tetragonal WSi₂ (I4/mmm), C11b, tension ∥ [110], all other σ_ij = 0
functional: r²SCAN
remark: this method missed its lab check; in r2SCAN an instability sets in before the peak
ideal tensile strength (first maximum of the true stress): 43.4 GPa
normalised ideal strength σ_id/E: 0.090

gaseous SiMe(SMe), name: (methanethiolato)(methyl)silicon
functional: ωB97M-V//ωB97X-D3(BJ)
remark: not checked against measurements
first adiabatic ionization energy: 7.98 eV

surface reaction cyclo[C(CHCH₂)CHCH(O)CHCHCH](ads) → cyclo[C(CCH₂)CHCH(O)CHCHCH](ads) + H(ads) on Mo(111)
functional: rev-vdW-DF2
breaking C-H bond distance at the TS: 1.64 Å
rigid-slab imaginary frequency at the first-order saddle point, given as a positive number: 1125 cm-1
net adsorbate charge at the transition state from Bader analysis: -2.25 e
zero-point energy correction to the forward activation energy: -0.17 eV

C dangling bond (backed by three Si, a C adatom over a second-layer C) near the interface of nitrided SiO2 on the polar faces of 4H-SiC, 0.5 Å into the amorphous SiO2 from interface 1, the Si face, (0001), of 4H-SiC against nitrided SiO2, total charge +1, reaction: C-H + H on an anion → bare C + H2
functional: HISS
remark: one path at one site in one model; the bonds that change differ from those named; an end point may not be fully relaxed; more than one step, with one saddle converged; the same calculation in HSE06 missed its lab check
energy of the transition state relative to the neutral dangling bond alone, H2 in the gas and a hole at the valence edge of 4H-SiC: -1.87 eV

wurtzite AlN doped with 16.7% Ga on the cation sites, zero pressure, one Al₄₀Ga₈N₄₈ SQS
functional: r2SCAN+rVV10
lattice parameter a: 3.115 Å
lattice parameter c: 5.012 Å

pre-reaction complex of the gas-phase protolysis MoOCl₄ + CH₃OH → MoO(CH₃O)Cl₃ + HCl, singlet spin state
functional: PBE0-D3(BJ)//ωB97X-D3(BJ)
remark: not checked against measurements
H(298 K) − ΣH(free reactants, 298 K): -59.8 kJ mol⁻¹

α-cristobalite SiO₂(101) surface with 4.9 single silanol groups per nm², O atom (in C4H12NO3Si; bonded to C and O) of the adsorbed product of the step O-SiMe2(NMe2)* + O3 → O-SiMe2(NMeCH2-OOOH)* (earlier: SiMe2(NMe2)2 binds at O-H and loses NMe2 as HNMe2), adsorption density 0.61 nm⁻²
functional: r2SCAN+rVV10
remark: the product may have lower forms
O-C bond distance: 1.41 Å
interatomic distance between bonded O atoms: 1.47 Å
z − z(top heavy atom of the adsorbate-free surface): 2.7 Å

amorphous multicomponent oxide with In, Ga and Zn cations in a mole ratio of 1:3:6, O atom (bonded to 2 Ga and 1 Zn; 2.92 Å from the defect) at interstitial H (charge +1; as a hydroxyl; nearest metals Ga at 2.4 Å, Zn at 2.4 Å, Ga at 2.6 Å, In at 2.9 Å and Ga at 3.1 Å)
functional: LAK on r2SCAN geometries
remark: such values missed their lab check; a learned potential made the glass
¹⁷O quadrupolar coupling constant C_Q: 4.34 MHz

diamond cubic Si (Fd-3m), interstitial N next to interstitial O, in its lowest form at each charge
functional: HSE06
lowest diagonal component of the elastic dipole tensor in its principal axes, for charge state +1 and a Fermi level at the valence band edge (positive if it swells the crystal): -3.9 eV
intermediate principal component of the defect elastic dipole in charge state +1, Fermi energy at the valence-band maximum, positive for a defect that expands the host: 7.4 eV
largest principal value of the elastic dipole tensor in charge state +1 with the Fermi level at the VBM (positive for lattice expansion): 20.9 eV

pristine (100) surface of TiN, reaction Mo(PhEt)2 → Mo(PhEt)* + PhEt* (Mo(PhEt)2 = bis(ethylbenzene)molybdenum) at a full inhibitor layer of trimethoxy(propyl)silane (bound by Si(nPr)(OMe)3 → SiC5H13O2* + CH3O*; 1.7 per nm²), less one molecule per cell,, 1.78 nm² surface unit cell, gas-phase pressure of 10 Pa
functional: transition-state theory on optB88-vdW//r2SCAN+rVV10
remark: not checked against measurements; a spectator ligand has slipped on or left its metal; an unconfirmed saddle; its electronic state is in doubt; with estimated vibrations
base-10 logarithm of the unimolecular rate constant from the adsorbed state in s⁻¹ at 250 °C: -6.0

C (Fd-3m), in uniaxial strain normal to (110), lateral lattice held
functional: r²SCAN
remark: not checked against measurements; in r2SCAN an instability sets in before the peak
uniaxial-strain ideal strength σ_ideal at the first Cauchy stress maximum: 118.7 GPa
ε_eng at peak tensile stress: 24 %
ideal strength normalized by the longitudinal modulus: 0.098

Ir(111), with a quarter layer of O in fcc hollows (2×2), after adsorbing 11.8 Cl per nm², removal of one surface atom as IrCl3(g), 1.02 nm² supercell
functional: rev-vdW-DF2//r2SCAN+rVV10
remark: not checked against measurements; a rebuilt layer, which a real surface needn't reach; an upper bound; r2SCAN+rVV10's magnetism here may be an artefact
minimum removal energy over the sites sampled, any ligands coming from the surface: 3.73 eV

SrCu4As2 (R-3m), r2SCAN structure
functional: PBEsol + Boltzmann transport with a constant relaxation time
remark: the same calculation in r2SCAN missed its lab check on Hall coefficients for a constant mean free path
ordinary R_H at 295 K (H ∥ a, low-field limit, negative if electron-like): -6.92 ×10⁻¹⁰ m³/C
ordinary Hall resistivity per unit field ρ_H/B at 295 K for weak B along c (negative for electron-like conduction): 3.66 ×10⁻¹⁰ m³/C
direction-averaged initial slope dρ_H/dB of the ordinary Hall resistivity at 295 K (negative if electron-like): -3.39 ×10⁻¹⁰ m³/C

gas-phase dissociative electron attachment e⁻ + GeMe3(acac) → GeMe3 + acac⁻, acac: acetylacetonato
functional: ωB97M-V//ωB97X-D3(BJ)
remark: not checked against measurements
thermochemical threshold at 0 K: 0.65 eV

pristine AlN(112̄0), neutral P atom on N's site, cell area 1.07 nm²
functional: HSE06-D3(BJ)//r2SCAN+rVV10
remark: its k-points omit Γ, so the gap may be too wide
calculated gap of the thin slab with its surface states (with P in the third atomic layer): 4.09 eV
highest occupied level of the slab (with P in the third atomic layer, relative to vacuum): -5.95 eV
lowest unoccupied level of the slab (with P in the third atomic layer, relative to vacuum): -1.86 eV
calculated gap of the thin slab with its surface states (with P in the fourth atomic layer): 4.17 eV
highest occupied level of the slab (with P in the fourth atomic layer, relative to vacuum): -5.99 eV
lowest unoccupied level of the slab (with P in the fourth atomic layer, relative to vacuum): -1.82 eV

Mo substituting for Co at the Σ11 (113)[1-10] symmetric tilt grain boundary in fluorite CoSi2, 2.13 solute atoms per nm²
functional: r2SCAN + Landauer transport
remark: this method missed its lab check on pure metals' clean boundaries; may not be converged
segregation-induced change in GB specific resistance: -0.080 fΩ m²
RA: 1.91 fΩ m²
average probability of electron reflection: 60.5 %
Landauer conductance per unit cross-sectional area: 0.3169 ×10¹⁵ S/m²

*CH₃C(N)NC(CH₂)CHO → *CH₃C(N)NC(CH₂)CO + *H over Cu(111)
functional: optB88-vdW//rev-vdW-DF2
remark: the same calculation in rev-vdW-DF2 missed its lab check
activation energy from the adsorbed reactant: 1.10 eV

gas-phase dissociative electron attachment e⁻ + AlMe2(OiPr) → AlMe(OiPr) + CH3⁻
functional: CCSD(T)//ωB97X-D3(BJ)
remark: not checked against measurements
thermochemical threshold at 0 K: 3.49 eV

orthorhombic Ni₂Si (Pnma), V_Ni–V_Si complex
functional: PBEsol + transition-state theory with r2SCAN vibrations
remark: the same calculation in r2SCAN missed its lab check on diffusion in compounds; a lower path may exist
log₁₀ of the defect's own diffusivity parallel to a (cm²/s, not multiplied by defect concentration) at 300 °C: -10.8

electron-impact fragmentation of SiH₂FI gas into the cation SiH₂I⁺ and the atomic anion F⁻
functional: B2GP-PLYP-D3(BJ)//ωB97X-D3(BJ)
remark: not checked against measurements
thermochemical threshold at 0 K: 10.57 eV

reaction Ru(dmpd)* → Ru* + dmpd* on Ru(0001), dmpd: 2,4-dimethylpentadienyl
functional: optB88-vdW//rev-vdW-DF2
remark: this method puts whole depositions too far uphill
reaction energy for separately adsorbed reactants and products: -0.20 eV

the gas-phase dissociative ionization e⁻ + Ru(C2H4)(CO)3 → Ru(C2H4)(CO)2⁺ + CO + 2 e⁻
functional: r2SCAN-D4//ωB97X-D3(BJ)
remark: not checked against measurements
thermochemical threshold at 0 K: 9.16 eV

an isolated pair of neutral Si and Nb atoms, lowest electronic state found, spin-unrestricted
functional: scalar-relativistic r2SCAN
⟨S**2⟩ at r = 0.5 Å: 0.76
⟨S**2⟩ at r = 0.6 Å: 0.76
⟨S**2⟩ at r = 0.7 Å: 0.76
⟨S**2⟩ at r = 0.8 Å: 0.76
⟨S**2⟩ at r = 0.9 Å: 0.75
⟨S**2⟩ at r = 1 Å: 0.76

zinc-blende InAs (F4̄3m), substitutional Sb on the In site, q = +2, without phonon-carrier scattering
functional: HSE06 (partly with r2SCAN force constants) + T-matrix and Boltzmann transport
remark: the same calculation in r2SCAN missed its lab check on dopants that give free carriers; the defect's scattering is probably a little low
defect density required to reduce the lattice thermal conductivity by 10% at 300 K: 3.9e+19 per cm³
defect density required to reduce the lattice thermal conductivity by 50% at 300 K: 8.6e+20 per cm³